Computed values

formula, symmetry, functional, result
orthorhombic AsMgPSi, "I2_12_12_1, orthorhombic", r2SCAN, elastic constant C44 51.4 GPa; elastic constant C55 52.0 GPa; elastic constant C66 40.0 GPa
tetragonal MgTe2Zn, "P-4m2, tetragonal", r2SCAN+rVV10 and r2SCAN, elastic constant C11 73.8 GPa; elastic constant C12 22.1 GPa; elastic constant C13 37.2 GPa; elastic constant C33 62.3 GPa; elastic constant C44 22.6 GPa; elastic constant C66 10.3 GPa
gamma-MnP4, -, r2SCAN, elastic constant C11 343 GPa; elastic constant C12 84.5 GPa; elastic constant C13 39.2 GPa; elastic constant C22 315 GPa; elastic constant C23 40.7 GPa; elastic constant C33 316 GPa
monoclinic Ca3Mo2O7, "Cc, monoclinic", r2SCAN+U and HSE06, elastic constant C11 260 GPa; elastic constant C12 102 GPa; elastic constant C13 103 GPa; elastic constant C22 214 GPa; elastic constant C23 141 GPa; elastic constant C33 237 GPa
beta-Ga2Se3, Cc, r2SCAN, elastic constant C44 21.5 GPa; elastic constant C55 21.1 GPa; elastic constant C66 25.2 GPa; elastic constant C15 7.6 GPa; elastic constant C25 -8.4 GPa; elastic constant C35 -3.2 GPa
LiNbWO6, P-421m, r2SCAN, elastic constant C11 223 GPa; elastic constant C12 132 GPa; elastic constant C13 59.8 GPa; elastic constant C33 158 GPa; elastic constant C44 45.9 GPa; elastic constant C66 173 GPa
monoclinic Ga2S2Se, "Cc, monoclinic", r2SCAN, elastic constant C46 -2.1 GPa
tetragonal AlInMgS4, "I-4, tetragonal", r2SCAN, elastic constant C16 0.9 GPa
Zn2Ge2AsP3, C2, r2SCAN, elastic constant C44 65.9 GPa; elastic constant C55 46.8 GPa; elastic constant C66 67.3 GPa; elastic constant C15 -15.5 GPa; elastic constant C25 0.9 GPa; elastic constant C35 14.7 GPa
Li2CaSiO4, I-42m, r2SCAN, elastic constant C11 234 GPa; elastic constant C12 50.3 GPa; elastic constant C13 74.9 GPa; elastic constant C33 109 GPa; elastic constant C44 71.9 GPa; elastic constant C66 56.0 GPa
defect chalcopyrite HgGa2Se4, I-4, r2SCAN+rVV10 and r2SCAN, elastic constant C11 59.0 GPa; elastic constant C12 27.4 GPa; elastic constant C13 35.4 GPa; elastic constant C33 59.4 GPa; elastic constant C44 31.4 GPa; elastic constant C66 27.5 GPa
tetragonal CdHgMg2S4, "I-42m, tetragonal", r2SCAN, elastic constant C11 74.5 GPa; elastic constant C12 53.5 GPa; elastic constant C13 52.7 GPa; elastic constant C33 70.0 GPa; elastic constant C44 26.9 GPa; elastic constant C66 27.3 GPa